Formula	Space group	Case	Functional	Result
CuAlTe2	R-3m	Zn substituting for Cu, 1 in 7	MACE-MPA-0 (machine-learned potential)	substitution energy -0.40 eV
Co₂Rh	P6̄m2	point defect Au_Co (site 3 of 5), 12.5% Au-doped	DFT-PBE	density of states within about 0.4 eV of the Fermi energy 1.115 states/eV per atom; DOS spin polarization near EF -33.15 %; net magnetic moment of the simulation cell (spin only) 14.98 μ_B; maximum local spin moment 1.959 μ_B
FeCu(112̄0)	R3̄m	d_slab = 7.4 Å	DFT-PBEsol	workfunction 4.27 eV
In₄Au(110)	Ccce	d_slab = 11.4 Å	DFT-PBE	density of states within about 0.2 eV of the Fermi energy 0.394 states/eV per atom
PbSnSi₂Ge₄	Fmm2	-	GFN1-xTB (tight binding)	shear modulus (VRH average) 24.19 GPa; E_VRH 64.61 GPa; highest Γ-point phonon frequency of the simulation cell 325.6 1/cm
CuCo₄IrMoW	Pm	-	DFT (r2SCAN)	calculated density 13.25 g/cm^3; average nearest-neighbor distance ⟨dNN⟩ 2.501 Å; length of lattice vector a 5.149 Å; lattice parameter b 4.162 Å; unit cell dimension c 5.180 Å; ∠(a, c) of the conventional cell 119.5 deg
Si(001)	-	16.3-Å-thick slab passivated with hydrogen	DFT-PBE	electron affinity 3.94 eV
rock salt YN(001)	Fm3̄m	d_slab = 7.4 Å	DFT-PBEsol	valence band maximum below the vacuum level 3.25 eV